r2SCAN+D3(BJ)-ATM run on ZnSeF in C2, (100) surface, 10.2 Å film (remark: doubtful: it includes the strain energy of another functional's geometry) finished: surface energy = 0.40 J/m2
PBEsol run on ScZrRh2 in Fm-3m, (110) surface, 9.1 Å film finished: surface energy = 1.61 J/m2
HSEsol run on Sc5SiSe4(100) in I4/m, 17.1 Å film (remark: doubtful: it includes the strain energy of another functional's geometry) finished: surface energy = 0.99 J/m2
SevenNet-0 (machine-learned potential) run on FeCr2(010) in Fmmm, 9.7 Å film finished: surface energy = 2.16 J/m2